| Compound | Symmetry | Case | Theory | Volume [A^3/atom] |
|---|---|---|---|---|
| CdZnSeTe | P3m1, #156 | (11-20) plane strained biaxially by +0.75% | DFT (PBE) | 29.7 |